## (001)-oriented monoclinic HfO2 between (001)-oriented TaN electrodes, Ta atom (bonded to 5 N at 1.97 to 2.53 Å; 2.0 Å from the defect's centre; in the electrode's outer plane) at an O vacancy (2.0 Å into the monoclinic HfO2(001) from the electrode's outer plane) in a stack
PBEsol ΔSCF on r²SCAN geometries results
remark: atoms' shifts narrowly missed their lab check; one small model of the interface; the stack has a lower, rebuilt form; atoms move off their sites
Ta 4f CLS vs. the same atom with the defect absent: -0.04 eV
initial-state component of the Ta 4f CLS vs. the same atom in the defect-free cell: -0.03 eV
contribution of final-state screening to the tantalum 4f XPS shift compared with the same atom without the defect: -0.01 eV